Computed values

r²SCAN+rVV10+SOC run on Y3PSb2 (I4/mmm, tetragonal), (100) surface, d_slab = 4.2 Å finished: electron affinity = 3.57 eV
r²SCAN run on Ga2PAs, (110)-oriented film, ~10 Å thick, outermost As replaced by Sb finished: electron affinity = 4.02 eV
GGA-PBEsol run on V4GaS8 (F-43m), (001) surface, 4.8 Å film finished: electron affinity = 5.21 eV
HSE06 run on Sr2AgO2Br (R-3m, rhombohedral), (11-20) surface, d_slab = 4.0 Å finished: electron affinity = 1.48 eV